Simulation summary

* V2FeRu3 in P4/mmm: r²SCAN interband ε2 (3 eV) 36, interband ε2 (5 eV) 11